Formula; Space group; Functional; Bulk modulus [GPa]
Y2CuZnAs2O2; No. 115; MACE-MPA-0 (machine-learned potential); 94